Simulation summary

compound	space group	case	theory	remark	result
amorphous In-Ga-Zn oxide (In:Ga:Zn = 2:1:2)	-	In atom (with a share of the trapped electrons; neighbours O at 2.14, 2.18, 2.33 and 2.60 Å; nearest metal In at 2.81 Å; 4.12 Å from the defect) at interstitial H (charge -1; as a hydroxyl; nearest metals Zn at 2.3 Å, Zn at 2.4 Å, In at 2.5 Å, In at 2.7 Å and In at 3.3 Å)	r2SCAN	such values missed their lab check, which had only other elements; a learned potential made the glass; metals trap two of the electrons, and in HSE06 such forms are almost never as stable as charge +1; includes a lasting rearrangement of the glass	quadrupole coupling C_Q of ¹¹⁵In -319 MHz; field-gradient asymmetry η 0.57
tetragonal (P42/nmc) Hf0.5Zr0.5O2 with La on 3.12% of the cation sites and Ta on 3.12% of the cation sites	-	stress-free, one quasi-random Hf15Zr15LaTaO64 cell	r2SCAN	the same calculation in r2SCAN+rVV10 missed its lab check; the tetragonal cell has distorted in this method	energy relative to the polar Pca21 phase 45.4 meV per formula unit
first transition state in the aqueous cleavage of the Si-O bond of Si(OH)3-OSiH3 (a cluster model of SiO2) by HF with H3PO4	-	3 further explicit waters, etchant at 1 mol/L, its parts already together, associative path; at this point: Si-F forms	B3LYP-D4/C-PCM	-	Si-O distance (bond to the leaving group) 1.652 Å; magnitude of the imaginary frequency 161 cm-1; Si-F distance (forming bond) 2.176 Å; angle between the forming bond and the bond to the leaving group 178 degrees
MoO(OH) adsorbed on Si-terminated Mo3Si(110)	-	-	rev-vdW-DF2	-	net Bader charge on the adsorbate -1.21 e; work function change on adsorption (one adsorbate per 1.35 nm²) -0.06 eV; highest harmonic wavenumber of the adsorbate 3561 cm-1
Al/Co-terminated CoAl(110): AlH2(N(CH3)2)* -> AlH2* + N(CH3)2*	-	-	RPBE//rev-vdW-DF2	-	activation barrier from the adsorbed reactant 1.51 eV; energy of the transition state relative to the gas-phase reactant -1.35 eV
180° domain wall on the (21-30) plane in wurtzite AlN	-	IDB* model, kink interval 2½ cells, step mechanism: kink motion, biaxial strain (in the plane perpendicular to the polarization axis): +4%	LDA on r2SCAN+rVV10 geometries	not checked against measurements	wall energy 239 mJ/m²; barrier for the whole wall to move one step 117.2 mJ/m²
InGaZnO4 (amorphous, quench rate = 270 K/ps)	-	Zn atom (bonded to 5 O; 2.73 Å from the defect) at interstitial H (charge +1; as a hydroxyl; nearest metals Ga at 2.3 Å, Ga at 2.7 Å, Zn at 2.7 Å, In at 2.8 Å and Zn at 3.0 Å)	HSE06 on r2SCAN geometries	such values missed their lab check; a learned potential made the glass	quadrupole coupling C_Q of ⁶⁷Zn 18.1 MHz
a single Rh adatom on bare TiN(100)	-	-	RPBE	the same calculation in r2SCAN+rVV10 missed its lab check on metal adatoms; the program warned about an electronic state	adsorption energy from the free atom (negative if bound) -3.226 eV
cation-codoped polar orthorhombic Hf0.5Zr0.5O2 containing Y (12.5% of cation sites) and Nb (12.5% of cation sites)	-	σ = 0, one Hf12Zr12Y4Nb4O64 SQS supercell, coherent polarization reversal with polar/spacer layer exchange	r2SCAN+rVV10	not checked against measurements; another path to the same state is lower	switching barrier 73.2 meV per formula unit
Al0.67Sc0.33N (wurtzite), In content 8.33% of cation sites	-	unstressed single-domain crystal, disorder represented by a single Al28Sc16In4N48 quasirandom cell	HSE06	not checked against measurements	piezoelectric constant e33 2.33 C/m²; piezoelectric constant e31 -0.68 C/m²; piezoelectric constant e15 -0.26 C/m²; piezoelectric constant e31,f of a clamped film -2.11 C/m²
amorphous multicomponent oxide with In, Ga and Zn cations in a mole ratio of 4:2:3	-	O atom (bonded to 1 In, 1 Ga and 1 Zn at 1.83 to 2.21 Å) (the lower in coupling of 2 such), defect-free quenched configuration #3	r2SCAN with semicore states	such values missed their lab check; a learned potential made the glass	quadrupole coupling C_Q of ¹⁷O 2.39 MHz
zinc-blende CdS	F-43m	interstitial O	DD-RSH-CAM	-	distance from the O atom to its nearest neighbour, S (charge +1) 1.52 Å; distance from the O atom to its nearest neighbour, S (charge 0) 1.59 Å; distance from the O atom to its nearest neighbour, Cd (charge -2) 2.18 Å
[Co(C3H4N2)(OH)(H2O)4]⁺ cation in water	-	octahedral, quartet, ligand bound by 1 ring N, protonated at ring N; ligand, in any protonation state: imidazole	ωB97M-V/SMD//B3LYP-D4 with no outer waters	-	HOMO energy -9.255 eV; LUMO energy (may be a diffuse state) 0.551 eV; continuum solvation energy -321.9 kJ/mol; dipole moment (about the center of mass) 8.82 D
a free-standing (100) film of 6 cation layers cut from tetragonal (P42/nmc) Hf0.5Zr0.5O2	-	indexed on a 3.6 × 3.6 × 5.2 Å cell, Hf and Zr in alternate planes, bare	HSE06 on r2SCAN+rVV10 geometries	not checked against measurements	energy of the crystal that it was cut from relative to the bulk monoclinic (P21/c) phase 124.3 meV per cation
cubic Rh	Fm-3m	free-standing 1.1 nm thick (111) film, 5 atomic planes, ordered array of 8 O adatoms per nm² on the upper surface	PBEsol on rescaled r2SCAN geometries	this method missed its lab check on elements' work functions	work function (mean of the top and bottom faces) 5.66 eV
gaseous GeCl(OH)	-	name: chloro(hydroxo)germanium	ωB97M-V//ωB97X-D3(BJ)	-	Cl 3p share of the orbital emptied by vertical ionization 36 %; Ge 4s share of the orbital emptied by vertical ionization 29 %; Ge 4p share of the orbital emptied by vertical ionization 21 %; O 2p share of the orbital emptied by vertical ionization 9 %; root-mean-square radius of the orbital emptied by vertical ionization 1.9 Å
6-atom W cluster on α-SiO2(101) (cristobalite) with a surface F density of 4.9 nm⁻²	-	most stable structure located, not reacted with the substrate	PBEsol	the same calculation in r2SCAN+rVV10 missed its lab check; a much lower form may have been missed; rests on an intact structure that is metastable against reacting with the surface	energy to split into adsorbed clusters of 4 and 2 atoms 8.32 eV
m-ZrO2	-	Nb_{Zr}–H_{i}, charge -1, C1 symmetry, local vibrational mode: the 3rd highest of 3	r2SCAN	-	share of the mode's kinetic energy (on the defect's H) 0.86; share of the mode's kinetic energy (on a nearby O) 0.09
gas-phase reaction TaF4(NEtMe) → TaHF4 + MeN=CHMe	-	-	ωB97M(2)//PBE0-D3(BJ)	not checked against measurements; the saddle lies below the separated products	activation enthalpy at 298 K (one step) 166.3 kJ/mol
(2×1) phase of H-covered Si(001)	-	reaction SiH3(g) + H* → SiH4(g) (abstraction by a radical) at a surface Ge atom next to Si, cell cross-section 2.36 nm² parallel to the surface	rev-vdW-DF2//r2SCAN+rVV10	not checked against measurements	reaction energy (from the separated reactants to the separated products) -0.86 eV; reaction energy (from the separated reactants to the adsorbed products, before desorption) -1.08 eV; desorption energy of the gaseous product 0.22 eV
Si–H bond cleavage by aqueous H3PO4 in Si(OSiH3)3-H (a cluster model of the native oxide on Si)	-	3 extra explicit H2O, [etchant] = 1 M, associative pathway	ωB97M-V/SMD//B3LYP-D4	this method missed its lab check	Gibbs energy barrier at 25 °C (largest rise from the reactants or any minimum reached first) 113.4 kJ/mol; log10 of the Eyring rate per bond in s⁻¹ (25 °C, 1 mol/L of etchant) -7.1; log10 of the second-order Eyring rate constant per bond in L mol⁻¹ s⁻¹ (25 °C, dilute limit) -7.1
cyclo[CCCH2CH2CHCHCH2CH2]* + O* → cyclo[CCCH2CH2CHCHCH2CH]* + OH* on Ru(0001)	-	-	RPBE//rev-vdW-DF2	-	activation barrier from the separately adsorbed reactants 1.57 eV
half-Heusler PdMgSb	-	-	r2SCAN + spin-orbit coupling + Boltzmann transport	the same calculation in r2SCAN missed its lab check	phonon-limited resistivity at 295 K 10.9 μΩ cm; phonon-limited resistivity at 373 K 13.9 μΩ cm; phonon-limited resistivity at 673 K 25.2 μΩ cm
beta-Ga2O3	-	point defect K_{Ga}, 4i Wyckoff site, 6 O neighbours, mean distance 2.00 Å	DD-RSH-CAM	a lower state may be missing; the host's gap may be too wide	transition level above valence band (-1/-2) 2.89 eV; transition level below conduction band (-1/-2) 2.85 eV
Mo2N	I41/amd	randomly placed N vacancies, 12.0 per 100 lattice sites, or 36% of the N sites, atoms at rest, averaged over directions	LDA + Kubo-Greenwood on PBEsol geometries	not checked against measurements; the perfect host distorts too; even the perfect host changes shape in PBEsol, so it may not keep this structure; a cell changed shape, which a film might not allow	residual resistivity 78.9 μΩ cm; residual resistivity per defect concentration 6.6 μΩ cm per % of sites
β-Si3N4	-	point defect H_{N}, N(2c) site on the threefold axis, neutral, off-center H, defect concentration 1 × 10²⁰ cm⁻³, directionally averaged	PBEsol (partly with r2SCAN force constants) + T-matrix and Boltzmann transport	the same calculation in r2SCAN missed its lab check; this method makes the pure crystal's conductivity far too high; rough, as an atom is too loosely held to be harmonic	lattice thermal conductivity at 200 K 80.6 W/(m K); lattice thermal conductivity at 400 K 51.7 W/(m K); lattice thermal conductivity at 600 K 38.3 W/(m K)
the gas-phase ion-pair formation e⁻ + RuCpH(CO)2 → RuCp(CO)2⁺ + H⁻ + e⁻	-	-	PBE0-D3(BJ)//ωB97X-D3(BJ)	not checked against measurements	thermochemical threshold energy at 0 K 9.42 eV
the reaction cyclo[C(CH2CH3)CH2CH2CH2CH]* → cyclo[C(CH2CH3)CH2CH2CHCH]* + H* on Co(0001)	-	-	RPBE//rev-vdW-DF2	not checked against measurements	reaction energy (each species adsorbed separately) -0.04 eV
adsorbate-free TiN(100) paired with non-crystalline SiO2 bearing 4.1 OH per square nanometre	-	initial uptake of bis(cyclopentadienyl)ruthenium after the inhibitor pyridine (100 Pa; a layer with a one-molecule gap in each cell wherever it stays), partial pressure of the precursor: 10 Pa	transition-state theory on rev-vdW-DF2//r2SCAN+rVV10 (no better than guessing on published processes)	this method missed its lab check on sticking probabilities; first steps on ideal surfaces, not a film's selectivity; one patch of a glass that a learned potential made; the limits are for a further step that takes 1 s or no time; the slab has a lower form; this approach missed its lab check on selectivity; uptake on TiN(100) is rough	lower limit of log10 of the uptake rate on TiN(100) over that on SiO2 (150 °C) -16.6; lower limit of log10 of the uptake rate on TiN(100) over that on SiO2 (250 °C) -16.6; lower limit of log10 of the uptake rate on TiN(100) over that on SiO2 (350 °C) -15.1; upper limit of log10 of the uptake rate on TiN(100) over that on SiO2 (150 °C) -5.8; upper limit of log10 of the uptake rate on TiN(100) over that on SiO2 (250 °C) -5.5; upper limit of log10 of the uptake rate on TiN(100) over that on SiO2 (350 °C) -5.2
gas-phase reaction Sn(OMe)2 → SnH(OMe) + HCHO	-	-	transition-state theory on ωB97M(2)//PBE0-D3(BJ)	not checked against measurements; the saddle lies below the separated products	log10 of the high-pressure rate constant in s⁻¹ (200 °C) -3.3; log10 of the high-pressure rate constant in s⁻¹ (300 °C) -0.3; log10 of the high-pressure rate constant in s⁻¹ (400 °C) 1.8
neutral Ru atom interacting with a second neutral Ru atom in vacuum	-	lowest-energy electronic solution found, vs. two non-interacting atoms	scalar-relativistic MP2	not checked against measurements; far from CCSD(T), as second order isn't enough	interaction energy (1.5 Å apart) 5.249 eV; interaction energy (1.6 Å apart) -1.179 eV; interaction energy (1.8 Å apart) -7.188 eV; interaction energy (2 Å apart) -9.232 eV
hafnon (HfSiO4)	-	P_{Si}–H_{i}, charge -2, C1 symmetry, atom: the defect's H, with 2 Si as neighbours	r2SCAN	the structure may be metastable in r2SCAN	bond angle Si-H-Si 157 degrees